Computed values

Within r²SCAN+rVV10, an M-phase (P21/c) ZrO$_{2}$ (100) film with 6 layers of metal ions and vacuum on both sides (peroxide-type oxygen adsorption on both sides, 1 O per side per 28 Å² cell) (remark: the same calculation in HSE06 missed its lab check; the k-mesh can miss a band edge) is found to have an ionization energy from the bulk VBM averaged over both surfaces of 7.88 eV. Within r²SCAN+rVV10, a free-standing (110) film of 8 cation layers cut from polar orthorhombic (Pca21) HfO2 (polar axis c, with 1 HCl taken up on each face per 36 Å² cell) (remark: the same calculation in HSE06 missed its lab check; sensitive to the arrangement of H; the k-mesh can miss a band edge) is found to have an ionization energy from the bulk VBM averaged over both surfaces of 8.10 eV. Within r²SCAN+rVV10, a Pca2_1 Hf$_{0.5}$Zr$_{0.5}$O$_{2}$ (001) slab in vacuum (4 cation layers) ([001] polar axis, Hf and Zr on alternating atomic planes, pristine surfaces identified by the unrelaxed slab's polarization) (remark: not checked against measurements; the film left that phase as it relaxed, and what it became depends on the search; the k-mesh can miss a band edge) is found to have a surface ionization energy at the positive end of the polarization of 7.34 eV, an ionization energy of the negative polar surface of 7.35 eV, a χ (P⁺ surface) of 3.21 eV, a depth of the conduction band minimum below the vacuum level of the negative polar face of 3.21 eV and a calculated energy band gap (counting any surface states) of 4.13 eV.